First-principles data

## InGaAs2 in Pmn21
PBEsol results
remark: without LO-TO splitting
maximum zone-center phonon frequency (no LO-TO splitting): 250 cm^-1

## AuMgCu2 intermetallic in P4/mmm
PBEsol results
remark: without LO-TO splitting
maximum zone-center phonon frequency (no LO-TO splitting): 292 cm^-1

## CaZn2P2 in P-3m1, +3% biaxial strain in the (0001) plane
HSE06@PBE results
theoretical VBM–CBM gap: 1.31 eV

## ScMnCuPt in F-43m
HSE06 results
compression modulus: 119 GPa

## Zn3SeTe2 in Cc
HSE06 results
theoretical VBM–CBM gap: 2.27 eV

## Ta2CN in P3m1, -1% biaxial strain in the (0001) plane
r2SCAN results
cell volume per atom: 13.3 Å3/atom

## PtLiZn intermetallic in I4mm, in the unit cell of PtAuZn
r²SCAN-L results
electronic density of states near the Fermi level (within about 0.2 eV): 0.270 states/eV per atom
Fermi-surface average of vF: 8.257 10⁵ m/s

## LaSr2SbO6 in C2/m
optB88-vdW results
hole effective mass (harmonic mean over directions): 1.902 m_0

## ordered Ba0.5Sr0.5Fe2PAs in Amm2
HSE06 results
polycrystalline shear wave velocity: 3.100 km/s
θD from the mean sound velocity: 393.3 K

## BaCa2Y intermetallic in P4/mmm
PBEsol results
bulk resistivity × MFP, directional mean: 28.12 10⁻¹⁶ Ω m²
ρλ figure of merit for basal-plane transport: 22.97 10⁻¹⁶ Ω m²
ρλ product along [001]: 50.94 10⁻¹⁶ Ω m²
VRH Poisson's ratio: 0.266
longitudinal wave velocity of the polycrystalline aggregate: 3.237 km/s
polycrystalline shear wave velocity: 1.829 km/s

## NbMo5W2 intermetallic in P-4m2
vdW-DF3-opt1 results
remark: doubtful: it includes the strain energy of another functional's geometry
alloy formation enthalpy from the Pm-3n parent compounds Nb3W and Mo3W: -16.03 meV atom⁻¹

## WMo2CoRu in Fmm2
HSE06 results
electronic density of states near the Fermi level (within about 0.4 eV): 0.617 states/eV per atom